Calculated properties

Calculations on AgAlSnTe4 (I-4) with PBEsol yield a formation energy of -0.2 eV/atom.

Calculations on Na5Ca2Al(PO4)4 (Cc) with r2SCAN yield a formation energy of -2.7 eV/atom.

With r2SCAN, we obtain for cadmium metagermanate ilmenite a formation energy of -1.6 eV/atom.

Calculations on SiNCl (Pca2_1) with r2SCAN yield a formation energy of -1.4 eV/atom.

Calculations on Ga2SnSiS6 (Fdd2) with r²SCAN+rVV10 yield a formation energy of -0.7 eV/atom.

Calculations on LaCu (Pnma) with r2SCAN yield a formation energy of -0.2 eV/atom.

With r2SCAN, we obtain for hafnium nitride (P6_3/mmc) a formation energy of -1.9 eV/atom. In the lab, HfN (B1, Fm-3m) shows a formation enthalpy of -1.91 eV/atom (298 K).

Calculations on palladium(II) selenide (P4_2/mbc) with r2SCAN yield a formation energy of -0.4 eV/atom.